Calculations on B-Gd co-doped wurtzite AlN with 12.5% B and 12.5% Gd on the cation sites (0 GPa, Al36B6Gd6N48 quasirandom supercell, single configuration) with r2SCAN+rVV10 (remark: the same calculation in HSE06 missed its lab check; 4f levels left out) yield a calculated E_gap (counting any defect levels) of 3.06 eV.

With r2SCAN meta-GGA, we obtain for one fluorine atom captured by a single vacancy in Ta (Im-3m, No. 229) (F coordinated by 5 Ta) a d_min(F-Ta) of 2.23 Å and a F–vacancy distance (vacancy on the nearest ideal Ta site) of 1.31 Å.

Calculations on chlorine abstraction from CpTiCl3* by AlH2* yielding CpTiCl2* and AlH2Cl* on the Al-terminated (110) surface of Al3Ti with RPBE//rev-vdW-DF2 (remark: this method puts whole depositions too far uphill) yield a ΔE_rxn (species adsorbed separately) of -0.77 eV.

Calculations on Hf-doped SrTiO3 perovskite (1 Hf replacing Ti per 4 f.u.) ((001)-oriented film under +1% biaxial strain, space group P1) with HSE06 on r2SCAN+rVV10 geometries (remark: not checked against measurements; for one orientation of the dopants) yield a calculated E_gap of 4.04 eV.

With r2SCAN+rVV10, we obtain for a surface Ni atom (bonded to 6 Al and 4 Ni, and to C of the adsorbate; 0.1 Å above the adsorbate-free surface's top heavy atom) beside intact adsorbed Co(CO)3(NO) on clean (110) surface of NiAl (surface concentration Γ = 1.08 nm⁻²) a min. Ni-Al bond distance of 2.42 Å, a distance from Ni to its farthest bonded Al neighbor of 2.66 Å, a shortest Ni–Ni bond length of 2.77 Å, a maximum Ni–Ni bond length of 3.00 Å and a surface–adsorbate Ni–C bond length of 1.89 Å.

With r2SCAN meta-GGA, we obtain for the SnS-type GeS monolayer (relaxed from an initially polar configuration at a biaxial strain of -2%) (remark: not checked against measurements) a valence band edge referenced to the upper vacuum level of -5.303 eV and a conduction band edge with respect to the vacuum level above the slab of -3.432 eV.

Calculations on a neutral F atom interacting with a neutral Hg atom in vacuum (lowest electronic state found, relative to the separated-atom limit) with scalar-relativistic Hartree-Fock (remark: not checked against measurements) yield an interatomic potential at 2 Å of -0.364 eV.

Calculations on an O vacancy (charge +1; the missing O was bonded to 1 In and 3 Zn; nearest metals Zn at 2.0 Å, In at 2.1 Å, Zn at 2.2 Å, Zn at 2.5 Å and Zn at 3.4 Å) in amorphous form of InGaZnO4 with HSE06 hybrid DFT (remark: not checked against measurements; a learned potential made the glass; it may ionize in a larger cell) yield an E(q) − [E(q+1) + E(q−1)]/2 (positive means charge state q is never stable) of 0.66 eV.

With rev-vdW-DF2, we obtain for the reaction CH3C* → CH3* + C* on Si-terminated tetragonal WSi2(112) (remark: not checked against measurements; the surface itself rearranges) a ΔE_rxn (species adsorbed separately) of 0.36 eV.

Calculations on the ligand transfer F* + Al(CH3)3 → CH3* + AlF(CH3)2, which hands CH3 to a top Hf atom (originally bonded to 5 F and 3 O) on m-HfO2(-111) fluorinated to 18.3 F per nm² (1.31 nm² surface cell) with ωB97M-V//r2SCAN+rVV10 (remark: not checked against measurements; the starting site has a lower form; the surface is metastable, as it has a lower form) yield an adsorption energy of the reactant in the initial state, negative when bound of -0.82 eV, an overall reaction energy, separated reactants to separated products of 0.18 eV, a reaction energy before product desorption, relative to the separated reactants of -1.21 eV and an E_des of the gaseous product of 1.39 eV.

In experiments on W (Im-3m), a = 3.158 Å (bcc, 298 K). Calculations on W (Im-3m, No. 229) with r2SCAN meta-GGA yield a unit-cell edge length a of 3.173 Å.

With r2SCAN+rVV10, we obtain for the etch step (*Ge)2SiCl2 → the surface without it + SiCl2(g) (SiCl2 leaving; once the site has reacted with 1 Cl2; Ge in place of three of the site's Si neighbours) on Si(100)-(2×1), with one Cl on each dimer atom (1.18 nm² cell) (remark: includes the strain of a crowded layer) a zero-point energy correction to the reaction energy, products separated of -0.09 eV.